wolfram (W) (Pm-3n), Br at a vacancy trap site, ground-state W site, vacancies at equilibrium, Br<sub>2</sub> pressure 1 bar, ignoring compound formation; r2SCAN+rVV10 on rescaled r2SCAN geometries (remark: not checked against measurements); common logarithm of the equilibrium Br-to-host atom ratio in solid solution at 100 °C -71.4; common logarithm of the equilibrium Br-to-host atom ratio in solid solution at 400 °C -41.5; common logarithm of the equilibrium Br-to-host atom ratio in solid solution at 800 °C -27.5